DFT results

| Crystal | Symmetry | System | Method | Remark | Result |
|---|---|---|---|---|---|
| Ta3Si2 | P4/mbm | neutral H interstitial, 30-atom cell | DFT (LDA) | - | density of states within about 0.4 eV of the Fermi level 0.530 states/eV per atom |
| CoIn6 | P4/mmm | Pb substituting for In (site 2 of 3), 1 in 24 | DFT-HSE06 | - | density of states within about 0.4 eV of the Fermi level 0.510 states/eV per atom |
| orthorhombic C1 N4 V2 W3 | Amm2 | O substitutional on N (O_N) (site 3 of 4), on 1 of 20 sublattice sites | HISS | doubtful: the average over energy may be far from the value at the Fermi level itself, and can even change the other way | density of states within about 0.4 eV of the Fermi level 0.322 states/eV per atom |
| monoclinic As1 B4 N1 P2 | Cm | - | DFT-PBEsol | - | density of states within about 0.4 eV of the Fermi level 0.057 states/eV per atom |
| orthorhombic Nb1 S6 Se2 W3 | Amm2 | - | rVV10 | - | density of states within about 0.4 eV of the Fermi level 0.236 states/eV per atom |
| tetragonal Sn1 Ta3 V4 | P4/mmm | neutral vanadium-on-Ta antisite defect (site 1 of 3), periodic cell with 32 atoms | r²SCAN+D3(BJ)+SOC | - | density of states within about 0.4 eV of the Fermi level 1.066 states/eV per atom |
| hexagonal Hf5 Mo1 N6 | P-62m | - | HLE17 | - | density of states within about 0.4 eV of the Fermi level 0.337 states/eV per atom |
| hexagonal Se2 Sn1 Ta1 | P6₃/mmc | Hf substitutional on Ta (Hf_Ta), on 1 of 8 sublattice sites | DFT-r2SCAN | - | density of states within about 0.4 eV of the Fermi level 0.419 states/eV per atom |
| tetragonal Ag5 Ti1 | P4/mmm | - | DFT-PBEsol | - | density of states within about 0.4 eV of the Fermi level 0.634 states/eV per atom |
| tetragonal Ag1 Pd2 Sn1 | P4/mmm | - | mBEEF | - | density of states within about 0.4 eV of the Fermi level 0.470 states/eV per atom |
| hexagonal Al9 Ni2 Sr1 | P6/mmm | neutral vacant Al site (Va_Al) (10-fold site), periodic cell with 24 atoms | AM05 | - | density of states within about 0.4 eV of the Fermi level 0.292 states/eV per atom |
| AlB2-type NbB₂ | - | La substitutional on Nb (La_Nb), on 1 of 8 sublattice sites | optB88-vdW | - | density of states within about 0.4 eV of the Fermi level 0.357 states/eV per atom |
| Ta2V3Ni | R-3m | Mo substituting for Ta, 1 in 8 | DFT-PBEsol | - | density of states within about 0.4 eV of the Fermi level 1.135 states/eV per atom |
| monoclinic Ni5 Zn7 Zr1 | C2 | neutral vacant Zn site (Va_Zn) (next to 4 Ni, 9 Zn and 1 Zr), periodic cell with 26 atoms | DFT-PBEsol | - | density of states within about 0.4 eV of the Fermi level 0.574 states/eV per atom |
| orthorhombic Mg3 Pt2 Zr1 | Pmc2₁ | neutral C interstitial (Cᵢ), periodic cell with 24 atoms | DFT-r2SCAN | - | density of states within about 0.4 eV of the Fermi level 0.396 states/eV per atom |
| Fe3PtNi4 | Pmmm | neutral Ni-on-Fe antisite (site 3 of 3), 32-atom cell | DFT-r2SCAN | - | density of states within about 0.4 eV of the Fermi level 0.720 states/eV per atom; spin polarisation near the Fermi level -58.20 %; net spin moment of the cell 46.67 μB; largest spin moment on one atom 3.218 μB |
| tetragonal Ca2 Ir4 Ni1 P3 | P-4m2 | Mn substitutional on Ir (Mn_Ir) (site 3 of 3), on 1 of 12 sublattice sites | DFT-HSE06 | - | density of states within about 0.4 eV of the Fermi level 0.295 states/eV per atom; spin polarisation near the Fermi level -6.09 %; net spin moment of the cell 7.003 μB; largest spin moment on one atom 3.660 μB |
| tetragonal C1 Si2 | I-4m2 | neutral vacant Si site (Va_Si) (next to 2 C), periodic cell with 54 atoms | GFN1-xTB (tight binding) | - | density of states within about 0.4 eV of the Fermi level 0.127 states/eV per atom |
| rhombohedral Ag1 Au2 Sn4 | R-3m | - | v2-sregTM | - | density of states within about 0.4 eV of the Fermi level 0.408 states/eV per atom |
| orthorhombic Ba1 Cu2 O3 | Cmmm | neutral Cu self-interstitial (Cuᵢ), periodic cell with 36 atoms | SOGGA11 | - | density of states within about 0.4 eV of the Fermi level 0.321 states/eV per atom |
| monoclinic Co8 Ni1 Pt2 | Cm | - | DFT-PBEsol | - | density of states within about 0.4 eV of the Fermi level 1.113 states/eV per atom; spin polarisation near the Fermi level -57.90 %; largest spin moment on one atom 1.750 μB; energy of mixing from Co8Ni3 and Co8Pt3 in the C2/m structure 2.706 meV/atom |
| orthorhombic B4 Hf1 Nb2 | Immm | - | OFR2 | - | density of states within about 0.4 eV of the Fermi level 0.175 states/eV per atom |
| La2GaAl7 | P4mm | Y substituting for La (next to 12 Al and 4 Ga), 1 in 8 | DFT-HSE06 | - | density of states within about 0.4 eV of the Fermi level 0.376 states/eV per atom |
| trigonal N6 Nb1 Ti4 Zr1 | P3m1 | neutral vacant N site (Va_N) (site 3 of 6), periodic cell with 48 atoms | mBEEF | doubtful: the cells may differ in a second way, such as a distortion that only some of them made, so their differences needn't come from the stated change | density of states within about 0.4 eV of the Fermi level 0.397 states/eV per atom |